Computed values

Mo3VS6Te2 in #156, bromine atom occupying a sulfur lattice site (Br_S) (site 6 of 6), 1 in every 18 substituted / PBE+D3(BJ) / electronic DOS in a window of about ±0.4 eV centered on the Fermi energy 0.377 states/eV per atom / spin polarization near the Fermi level -9.01 % / net μ_spin per cell 2.283 μ_B / maximum spin magnetic moment on a single atom 0.640 μ_B
(110) anatase-type ZrO2 surface, 7.1 Å thick film / PBE / valence band maximum below the vacuum level 5.66 eV
BeZrB in #187 / PBEsol / electronic DOS in a window of about ±0.2 eV centered on the Fermi energy 0.381 states/eV per atom / mean Fermi velocity ⟨vF⟩ 5.668 10⁵ m/s
NbVN2 in P-6m2, Ta substituting for Nb, 25% Ta / r²SCAN / unit-cell parameter a 2.857 angstrom / unit-cell parameter c 5.521 angstrom / average distance from the impurity site to the 6 nearest atoms 2.197 angstrom / ΔV/V (per-atom volumes) 0.035 %